First-principles data

We ran rev-vdW-DF2//r²SCAN+rVV10 on the reaction N-H* + WOCl4 → N-WOCl3* + HCl on a-Si3N4 with 4.3 NH2/nm² and 4.3 NH/nm² (1.16 nm² cell) (remark: r2SCAN+rVV10 missed its lab check on barriers; its edge-sharing tetrahedra may be unusually reactive; one patch of a glass that a learned potential made; the saddle may be that of another motion; the slab has a lower form) and found that its TS energy relative to separated reactants is -0.48 eV.
When the reaction Si-O + H2S → Si-SH + H-O of one molecule with one Si-O bond in amorphous phase of SiO2 (at one 1.62 Å bond picked as typical, with the attacked Si bonded to 4 O, and the leaving O to 2 Si at an angle of 142° to the bond) is calculated with r²SCAN+rVV10 (remark: barely checked against measurements; a learned potential made the glass; probably about 0.2 eV too low, to judge by coupled cluster on molecules), the saddle-point energy (isolated molecule + pristine glass taken as zero) is 2.02 eV and the activation energy relative to the molecule's lowest-energy state next to the bond is 2.36 eV.
We ran rev-vdW-DF2//r²SCAN+rVV10 on the reaction Mo(NtBu)2(NMe2)2 → Mo(NtBu)(NMe2)2* + NtBu* (Mo(NtBu)2(NMe2)2 = bis(tert-butylimido)bis(dimethylamido)molybdenum) at a full inhibitor layer of trimethoxy(propyl)silane (bound by Si(nPr)(OMe)3 → SiC5H13O2* + CH2O* + ½ H2; 2.0 per nm²) on clean W(110) surface (1.48 nm² cell) (remark: not checked against measurements; from a constrained structure, not a true saddle; its electronic state is in doubt) and found that its TS energy relative to separated reactants is 7.49 eV, its ΔE‡ (from the adsorbed state) is 8.25 eV and its ETS(inhibited) − ETS(uninhibited), each at its best site is 11.94 eV.
We ran optB88-vdW//r²SCAN+rVV10 on the reaction [C4H7O2]* + HfCl4 → Cl* + [C4H7O2]HfCl3* at a full inhibitor layer of butanoic acid (bound by nPrCOOH → C4H7O2* + ½ H2; 6.3 per nm²), less one molecule per cell, on bare Ru(0001) (1.57 nm² cell) (remark: not checked against measurements; from a constrained structure, not a true saddle; the top may be a constrained point on the way into the layer) and found that its TS energy relative to separated reactants is 1.31 eV.